- CrAu12In3 [P4/mmm, #123]: r2SCAN meta-GGA DOS near EF (about ±0.4 eV) 0.342 states/eV per atom, spin polarization near EF -1.17 %, highest spin moment of any atom 4.025 μ_B
- InMn2GaO6 [R3], neutral In vacancy, 40-atom cell: WC M_tot per cell 29 μ_B, highest spin moment of any atom 3.684 μ_B
- NbW2Mo3 [Cmmm, #65], (010) surface, 4.7 Å film: r2SCAN meta-GGA DOS near EF (about ±0.2 eV) 1.964 states/eV per atom
- ordered InSe0.75S0.25, neutral point defect V_{In} (site 3 of 8) in a sheet, 32-atom cell, from the pure elements: HSE06 hybrid DFT (remark: doubtful: it includes the strain energy of another functional's geometry) defect formation enthalpy ΔHf 3.02 eV